Simulation summary

Crystal & Symmetry & Case & Theory & Result \\
\hline
ScTiN$_2$ & No. 166 & wavelength: 633, thickness: 10 & DFT (r2SCAN) & a* value 5; b* value 1; chroma C* 5; flat-surface absorptance averaged over the solar spectrum 46 %; visible light transmittance of a film 10 nm thick 70 %; width of the energy window where the principal components of Re ε differ in sign 0.00 eV \\
Tm$_3$O$_4$F & No. 166 & temperature: 300 & Boltzmann equation in r²SCAN & avg. lattice thermal conductivity (LTC) at 300 K with the r2SCAN meta-GGA 3.28 W/(m K); mean fractional phonon linewidth ⟨Γ/ω⟩ at T = 300 K from r²SCAN 3.7 %; fractional contribution of intermode tunnelling to κ$_{ph}$ at T = 300 K from the phonon Boltzmann equation in r2SCAN 30.91 % \\